| Compound | Space group | Method | Result |
|---|---|---|---|
| Se10Ta4W | Cm | r²SCAN+rVV10 | worst-axis ρ0λ 139 ×10⁻¹⁶ Ω m²; current spin polarization 61 % |
| Br4Fr5H | I4/mmm | r²SCAN+rVV10 | energy separation between the two highest valence bands 1.86 eV |
| CoPt3Y4 | Pmm2 | r²SCAN | Drude plasma energy ħΩ_p 3.39 eV; RMS Fermi velocity 3.66 ×10⁵ m/s; λ × ρ0 18.1 ×10⁻¹⁶ Ω m²; smallest intraband plasma frequency 2.48 eV; ħω_p (max) 4.03 eV; ρλ along the most favorable axis 13.6 ×10⁻¹⁶ Ω m² |
| Ca6Rh2N | P21/c | r²SCAN | stiffness matrix element C44 26.6 GPa; stiffness matrix element C55 20.1 GPa; stiffness matrix element C66 22.3 GPa; stiffness matrix element C15 -1.0 GPa; stiffness matrix element C25 0.5 GPa; stiffness matrix element C35 -0.1 GPa |
| Nd2Ir2O7 | Fd-3m | r²SCAN | Nd 5d orbital occupancy per atom 1.2; normalized first moment of the occupied Nd 5d projected density of states about EF -4.62 eV; Ir 5d orbital occupancy per atom 6.7; normalized first moment of the occupied Ir 5d projected density of states about EF -3.18 eV; O 2p orbital occupancy per atom 4.9; normalized first moment of the occupied O 2p projected density of states about EF -4.33 eV |
| AlBi3Pd12 | P4/mmm | r²SCAN | interband ε2 averaged over 800–2500 nm 37 |
| Ba2Fe3O8 | P-1 | r²SCAN+U | avg. Bader vol. (Ba) 23.8 Å³; avg. Bader vol. (Fe) 7.6 Å³; avg. Bader vol. (O) 14.0 Å³ |
| InLa6Mg5 | Cmmm | r²SCAN | DOS at the Fermi level 1.15 per eV per atom |
| Na3NiPd3O8 | C2/m | r²SCAN+U | hull distance 66 meV atom⁻¹; D_calc 5.51 g cm⁻³ |
| Ti6Ni5Pd | C2/m | r²SCAN | Vzz(Pd) -5.34 ×10²¹ V/m²; η of the EFG at Pd 0.26; magnitude of CQ(Pd) 85.1 MHz; frequency of the uppermost Pd NQR line 25.2 MHz |
| As4Hf2Ni4Ti | Pm | r²SCAN | avg. Bader vol. (Hf) 13.2 Å³; avg. Bader vol. (Ti) 10.2 Å³; avg. Bader vol. (Ni) 12.8 Å³; avg. Bader vol. (As) 20.1 Å³ |
| RhS6Ta3 | P6322 | r²SCAN | Drude plasma energy ħΩ_p 1.50 eV; RMS Fermi velocity 2.22 ×10⁵ m/s; λ × ρ0 53.8 ×10⁻¹⁶ Ω m²; smallest intraband plasma frequency 1.43 eV; ħω_p (max) 1.61 eV; ρλ along the most favorable axis 47.4 ×10⁻¹⁶ Ω m² |
| InSc5Zn4 | P4/mmm | r²SCAN | modulus of elasticity in shear 47.1 GPa; Young's modulus 118 GPa; Poisson ratio 0.26; D_calc 5.19 g cm⁻³; bulk modulus −V(∂P/∂V) 80.5 GPa; elastic anisotropy index Aᵁ 1.5 |
| SrFe3Ge2 | P63/mmc | HSE | calculated band gap Eg 0.00 eV |
| GaSb3Se6 | Cmc21 | r²SCAN+rVV10 | Vzz(Ga) 3.07 ×10²¹ V/m²; η of the EFG at Ga 0.22; magnitude of CQ(Ga) 12.7 MHz; frequency of the uppermost Ga NQR line 6.41 MHz |
| I2K | C2/m | r²SCAN+rVV10 | stiffness matrix element C44 9.8 GPa; stiffness matrix element C55 3.7 GPa; stiffness matrix element C66 1.9 GPa; stiffness matrix element C15 -3.5 GPa; stiffness matrix element C25 1.1 GPa; stiffness matrix element C35 2.0 GPa |